DFT results

RbTlFe2Cl8 in C2/m
functional: r2SCAN+U+rVV10
energy of formation: -1.28 eV/atom